Simulation summary

KTaO3 perovskite ((001) film at +2% biaxial strain, space group Amm2) was studied in HSE06 on r²SCAN+rVV10 geometries (remark: not checked against measurements), where its computed electronic band gap equals 3.82 eV.
Within r²SCAN, zirconium-doped tetragonal HfO2 (P42/nmc) at 75% cation substitution, dopants stacked in consecutive adjacent cation planes normal to the polar structure's b axis (supercell of Zr24Hf8O64, σij = 0 for all components) is found to have a computed electronic band gap (counting any defect levels) of 4.71 eV.
Within HSE06 on r²SCAN+rVV10 geometries, tetragonal P42/nmc ZrO2 co-doped with Nb on 12.5% of cation sites and N on 6.25% of anion sites (fully relaxed, single Zr28Nb4O60N4 SQS) (remark: not checked against measurements) is found to have a computed electronic band gap (counting any defect levels) of 4.30 eV.
Within GGA-PBEsol, polar orthorhombic (Pca21) HfO2 with Zn on 9.38% of the cation sites and compensating vacancies on 4.69% of the O sites (fully relaxed, single Hf29Zn3O61 SQS) (remark: not checked against measurements) is found to have a computed electronic band gap (counting any defect levels) of 3.39 eV.